First-principles data

* Pt4S6TeSe (space group Cm): SOGGA (remark: doubtful: it includes the strain energy of another functional's geometry) ΔH$_{f}$ -0.4 eV per atom
* 4H-CdBr$_{2}$, nanosheet, 4L: PET-MAD-S 1.6+D3(BJ) (machine-learned potential) cleavage energy 0.2 J/m²
* Pb3Hf2TiO9 (space group P3m1), Sb substituting for Hf (site 1 of 2), 1 in 4: DD-r²SCANH calculated largest spacing between adjacent energy levels near the Fermi level 2.514 eV, calculated occupied-unoccupied gap 1.366 eV, net spin magnetisation per cell 1 μ_B, max. atomic spin moment m$_{s}$ 0.353 μ_B
* (001) SrLa$_{2}$SnO$_{6}$ surface (space group P2$_{1}$/c, no. 14), 6.0 Å thick film: r²SCAN+D3(BJ) surface energy σ 0.9 J/m²